the gas-phase dissociation La(OAc)3 → La(OAc)2 + OAc; B2GP-PLYP-D3(BJ)//ωB97X-D3(BJ) (remark: not checked against measurements); bond dissociation energy at 0 K: 6.02 eV
wurtzite AlN, defect pair of a Zn substitutional on Al and a Ge substitutional on Al, charge +1, spin 1/2, about C1 symmetry, nucleus: N with 3 Al at 1.85 to 1.89 Å and 1 Zn at 1.95 Å, 3.29 Å from the atom with the most spin; PBEsol on HSE06 geometries; isotropic part of the nitrogen-14 hyperfine tensor: 1.68 MHz; ¹⁴N dipolar HFCC A_dip (A∥ = A_iso + 2A_dip): 3.75 MHz; ¹⁴N nuclear quadrupole coupling constant: 1.07 MHz; spin density integrated over the atom's Voronoi cell: 0.074 electrons
amorphous In-Ga-Zn oxide (In:Ga:Zn = 1:3:2), O atom (bonded to 2 Ga and 1 Zn; 3.57 Å from the defect) at interstitial H (charge -1; as a hydroxyl; nearest metals Ga at 2.4 Å, Zn at 2.4 Å, In at 2.7 Å, Ga at 3.0 Å and Ga at 3.0 Å); HSE06 on r2SCAN geometries (remark: such values missed their lab check; a learned potential made the glass; metals trap two of the electrons, and in HSE06 such forms are almost never as stable as charge +1); ¹⁷O quadrupole coupling C_Q (eQV_zz/h): 4.71 MHz
In-Ga-O in the amorphous phase (In:Ga at. ratio 1:1), O atom (bonded to 4 In at 2.10 to 2.59 Å), undefected host, quenched structure no. 5; LAK on r2SCAN geometries (remark: such values missed their lab check; a learned potential made the glass); ¹⁷O quadrupole coupling C_Q (eQV_zz/h): 4.26 MHz
gas-phase dissociation 4-MeOC6H4NH2 → C7H7O (SMILES COc1cc[c]cc1) + NH2, parent molecule: 4-methoxyaniline; CCSD(T)//ωB97X-D3(BJ) (remark: not checked against measurements); bond dissociation energy at 0 K: 4.38 eV
MgSiO3 (amorphous), one Ar atom, most stable site in a single supercell, center 2.27 Å from the nearest unperturbed host atom, shortest guest–host distance d(Ar–O) = 2.66 Å; rev-vdW-DF2 on r2SCAN+rVV10 geometries (remark: not checked against measurements; a learned potential made the glass); solution energy (relative to the free gas, negative if bound): 0.87 eV
Ga-Zn-O in the amorphous phase (Ga:Zn at. ratio 5:1), Ga atom (neighbours O at 1.82, 1.87, 1.94 and 1.97 Å; nearest metal Ga at 2.84 Å; 1.64 Å from the defect) at an O vacancy with one H 2.3 Å away (charge 0; as H on metal; the missing O was bonded to 3 Ga; the metals nearest to the vacant site are Ga at 1.6 Å, Ga at 1.7 Å, Ga at 1.9 Å, Zn at 3.2 Å and Ga at 3.3 Å); DFT-r2SCAN (remark: a learned potential made the glass; this form is never the stable one in HSE06); s-projected atomic spin population (PAW sphere): 0.035 electrons; on-site p spin magnetisation within the PAW radius: 0.035 electrons; on-site d spin population (PAW sphere): 0.013 electrons
TaN(100) (cubic, clean, distorted), Si atom (bonded to 2 H and N, and to N of the surface) of intact adsorbed trisilylamine, coverage = 0.65/nm2; RPBE ΔSCF on r2SCAN+rVV10 geometries (remark: its lab check passed, but had no case like this; the thin slab distorts; the surface is metastable, as it has a lower form; the slab is probably too thin, so it may be 0.4 eV off; at best metastable, as a reacted form is lower; a bond of the surface opens); Si 2p3/2 core-level binding energy relative to E_F (calibrated against one experimental peak): 101.49 eV
amorphous Al2SiO5, reaction Al-O + H2 → Al-H + H-O of one molecule with one Al-O bond, at one 1.7 Å bond picked for a low transition state and for a low product, with the attacked Al bonded to 4 O, and the leaving O to 2 Al at an angle of 126° to the bond; rev-vdW-DF2 on r2SCAN+rVV10 geometries (remark: the same calculation in r2SCAN+rVV10 missed its lab check on reaction energies; a learned potential made the glass; the search is unsure in glasses with a metal; the attacked bond doesn't fully break); overall reaction energy from the free gas molecule and guest-free glass to the product (negative if downhill): 0.34 eV
cubic BN (space group #216), B-on-N antisite defect, charge 0, spin 1, about Cs symmetry, nucleus: B with 3 N at 1.53 to 1.57 Å and 1 B at 1.66 Å, 1.66 Å from the atom with the most spin; DD-PBE0 on HSE06 geometries (remark: the ground state is unsure); ¹¹B isotropic HFCC: 28.3 MHz; axial part b of the boron-11 hyperfine tensor (where A∥ = a + 2b): 8.47 MHz; ¹¹B quadrupolar coupling constant C_Q: -0.94 MHz; spin density integrated over the atom's Voronoi cell: 0.145 electrons
reaction [Zr(OH)4(H2O)2] + C3H7NO3 ⇌ [Zr(C3H6NO3)(OH)3(H2O)] + 2 H2O in aqueous solution, ligand, in any protonation state: L-serinate; LC-ωPBE-D3(BJ)/SMD//B3LYP-D4 with no outer waters (remark: not checked against measurements, and ωB97M-V/SMD's mean absolute error on binding constants is 9.3 log units); log_10 K (25 °C): 7.4
S transport along the Σ11 (113)/[1-10] symmetric tilt grain boundary in face-centred cubic Ag; DFT-PBEsol (remark: the same calculation in r2SCAN missed its lab check); energy of S in the substitutional position above its ground-state configuration there: 0.00 eV; energy of the S–vacancy pair on the Ag lattice sites above the S ground-state configuration there: 0.62 eV; energy of interstitial or interstitialcy S above the most favourable S configuration there: 0.61 eV
Ni at the Σ9 (114)[1-10] symmetric tilt boundary in face-centred cubic Cu, on Cu sites, solute coverage 3.69 atoms/nm²; DFT-r2SCAN (remark: a lower structure may exist; the solute's site lies off the boundary plane); shortest Ni–Cu interatomic distance: 2.42 Å; shortest Ni–Ni interatomic distance: 2.53 Å; Bader charge of the Ni solute: -0.09 e; normal expansion relative to the clean grain boundary: -0.03 Å
H interstitial near the amorphous HfO2/monolayer WS2 interface, site 0.4 Å deep in the WS2 monolayer from interface 2, bound to 1 O (charge +1) or to 1 Hf (charge -1); TASK (remark: one site in one model; one charge is only metastable; the same calculation in HSE06 missed its lab check); (+1/0) charge transition level above the VBM of monolayer WS2: 4.20 eV; (+1/-1) charge transition level above the VBM of monolayer WS2: 2.60 eV
copper at the coherent heterophase boundary joining the (111) plane of iridium to the (0001) plane of ruthenium, 1 solute per 0.77 nm², 1:1 surface unit cell match, twist angle 0°, Ru strain 0.5% and 0.5%; RPBE (remark: not checked against measurements; an idealized interface, with no sites tried inside the Ru); segregation energy at the most stable site, relative to a substitutional site in bulk Ir (negative = favorable segregation): -0.04 eV
amorphous Ga-Zn oxide (Ga:Zn = 1:1), O atom (bonded to 2 Ga and 1 Zn; 3.59 Å from the defect) at an O vacancy (charge +2; the missing O was bonded to 1 Ga and 3 Zn; nearest metals Ga at 2.2 Å, Zn at 2.7 Å, Zn at 2.8 Å, Zn at 2.8 Å and Zn at 3.1 Å); LAK on r2SCAN geometries (remark: such values missed their lab check; a learned potential made the glass; includes a lasting rearrangement of the glass); ¹⁷O quadrupole coupling C_Q (eQV_zz/h): 4.96 MHz
hexagonal ZrB2 (zirconium boride) (space group #191), Sb substitutional on B, chemical-potential range limited by precipitation of the pure elements or by vacancies forming spontaneously, without other compounds as competing phases; optB86b-vdW on r2SCAN geometries (remark: not checked against measurements; may not be converged with the cell's size); solution energy of Sb under Zr-rich conditions, relative to bulk Sb: 5.86 eV; solution energy of Sb under B-rich conditions, relative to bulk Sb: 7.44 eV
α-cristobalite SiO2(101) surface with 4.9 single silanols/nm², etch step (*CH2)SiF(CH3)2 + HCl(g) → *CH3 + SiClF(CH3)2(g) (HCl breaking the last Si-C back bond), A_cell = 1.63 nm²; RPBE//r2SCAN+rVV10 (remark: r2SCAN+rVV10 missed its lab check on barriers); energy barrier from the adsorbed reactants to the transition state: 1.82 eV; transition-state energy relative to the separated reactants: 1.74 eV; energy barrier for the back reaction from the adsorbed product complex: 2.64 eV
gas-phase protolysis W((CH3)3CN)2(N(CH3)2)2 + HCOOH → W((CH3)3CN)2(N(CH3)2)(HCOO) + HN(CH3)2; ωB97M-V//ωB97X-D3(BJ) (remark: this method missed its lab check on activation energies; the saddle lies below the separated products; a lower saddle may exist); 298 K activation enthalpy for the singlet channel measured from the separated-reactant asymptote: -37.7 kJ/mol
β-Si3N4 (space group P63/m), C on Si's site next to Ti on Si's site, charge -3, spin 1/2, about C1 symmetry, nucleus: Si with 4 N at 1.70 to 1.76 Å, 2.95 Å from the atom with the most spin; DFT-HSE06 (remark: the isotropic part lacks core polarization); isotropic HFCC of ²⁹Si: -5.34 MHz; axial component b of the ²⁹Si hyperfine tensor (A∥ = a + 2b): -0.88 MHz
amorphous InGaZnO4 with 6.9 OH per nm², band of the symmetric C-H stretch of CH3 bonded to C (3 modes per cell) at the reacting site after the step O-H* + Si(OEt)4 → O-Si(OEt)3* + EtOH, 1.2 nm² cell; rev-vdW-DF2 (remark: such values missed their lab check in r2SCAN+rVV10; one small patch, and a learned potential made the glass; the product may have lower forms); intensity-weighted centroid of the harmonic frequencies: 2929 cm-1
polar o-phase (Pca21) Hf0.5Zr0.5O2 (001) film with 6 layers of metal ions and vacuum on both sides, [001] polar axis, layer-by-layer Hf/Zr ordering, O → 2 Cl exchange on both faces (1 per face per 26 Å²), faces assigned by as-cut polarity; HSE06 on r2SCAN+rVV10 geometries (remark: not checked against measurements; the film left that phase as it relaxed, and what it became depends on the search); difference in vacuum energy level, positively poled face minus negatively poled face: -0.21 eV
a bilayer of WSSe (S-W-Se from the bottom) on WSSe (Se-W-S from the bottom) in AbA AbA stacking, at +4% biaxial strain, sites lettered from the bottom, anions in capitals; rev-vdW-DF2 (remark: not checked against measurements; sensitive to the choice of valence shells); relative energy with respect to AbA BcB stacking: 85.86 meV per unit cell; interlayer gap Δz between the interfacial atomic planes: 3.628 Å
the reaction SiH3SiH2SiH2* → SiH3SiH2* + SiH2* on Si-terminated HfSi(210) (axes b < c < a); rev-vdW-DF2 (remark: the saddle has no imaginary mode on a rigid slab); stretched Si–Si distance of the dissociating bond in the transition state: 3.25 Å; net adsorbate charge at the transition state from Bader analysis: -1.28 e; ZPE difference between transition state and initial state: -0.05 eV
zinc-blende ZnTe, Sb substitutional on Zn, spin-polarized, total moment 1 μB at charge state 0 and 0 μB at charge state -1; DFT-r2SCAN; mass-weighted structural difference ΔQ = (Σ m_i ΔR_i²)^½ between charge states 0 and -1: 12.70 amu^½ Å; maximum atomic displacement between charge states 0 and -1: 1.33 Å
tetragonal PbTiO3 (space group P4mm), Sr on Pb's site; DFT-r2SCAN; net atomic charge of Sr from Bader analysis, defect charge state 0: 1.64 e
gaseous ReH3, name: rhenium trihydride; G0W0@ωB97X-D3(BJ)//ωB97X-D3(BJ) (remark: not checked against measurements; a ground state's spin is unsure); binding energy of occupied level 7 counted down from the HOMO, degenerate levels counted once: 11.8 eV; binding energy of occupied level 8 counted down from the HOMO, degenerate levels counted once: 12.7 eV; binding energy of occupied level 9 counted down from the HOMO, degenerate levels counted once: 13.1 eV; binding energy of occupied level 10 counted down from the HOMO, degenerate levels counted once: 14.0 eV
sphalerite ZnSe, P substitutional on Se, spin-polarized, total moment 0 μB at charge state +1 and 1 μB at charge state 0; HISS + one-dimensional multiphonon theory with HSE06 coupling (remark: one vibration describes it poorly; such values missed their lab check badly, and real capture can be far faster); direct MPE hole capture cross section at 300 K (initial charge 0): 1.1e-19 cm²
Ge at the Cu/TiN coincidence phase boundary with (111) planes facing each other and Ti-terminated TiN, substituting on the most open Cu site, one solute atom per 0.66 nm², matched at 4:3 surface cells, rotated by 30°, TiN strained by -2.4% and -2.4%; DFT-r2SCAN (remark: not checked against measurements; an idealized interface, with no sites tried inside the TiN); E_seg vs. substitutional solute in bulk Cu (E_seg < 0: segregation favored): -0.39 eV
cleavage of the Si(OH)-Si back bond (the Si-Si bond) by aqueous OH⁻ and N(CH3)4⁺ at a corner of a ten-atom Si cluster capped with H, representing a Si(111) face, 3 additional explicit water molecules, 1 M preassociated etchant, direct pathway without adduct formation; LC-ωPBE-D3(BJ)/SMD//B3LYP-D4 (remark: this method missed its lab check; the change with temperature is unreliable; a lower path may exist); log10 k (Eyring, per bond, k in s⁻¹, 80 °C, 1 M preassociated etchant): 1.7
4H-SiC(0001), with one OH on each top Si atom, ordered monolayer of the aminosilane C10H12F5NSi (O-H* + R-SiMe2(NMe2) → O-SiMe2R* + HNMe2, R = pentafluorophenyl); rev-vdW-DF2 (remark: not checked against measurements; on the hexagonally stacked one of this polytype's two terraces; a small difference, which magnifies errors); incremental reaction energy per added molecule (2.04 → 2.44 nm⁻², negative if exothermic): 2.7 eV; incremental reaction energy per added molecule (2.44 → 3.05 nm⁻², negative if exothermic): 1.1 eV
Si(111), with one H on each top Si atom, band of the antisymmetric Hf-N stretch of N bonded to two C and Hf (mixed with the rock of CH3 bonded to C; one mode per cell) at the reacting site after the step Si-H* + Hf(NEtMe)4 → Si-Hf(NEtMe)3* + HNEtMe, 1.2 nm² cell; r2SCAN+rVV10 (remark: the product may have lower forms); avg. bond length (stretching bonds): 2.011 Å; Cartesian interatomic force constant along the bond: 19.7 eV/Å²; share of the assigned vibration in the band: 33 %